Simulation summary

compound, symmetry, case, functional, theoretical widest gap near the Fermi level [eV], theoretical gap between filled and empty levels [eV]
CsLaNF, "R3m, no. 160", "O atom occupying a N lattice site, substituted fraction x = 1/7", DFT (PBE), 1.596, 0.000